First-principles data

1. Sc$_2$MgRh$_5$B$_2$ (P4/mbm): r2SCAN interband imaginary permittivity ε″ at 3 eV 13, interband imaginary permittivity ε″ at 5 eV 10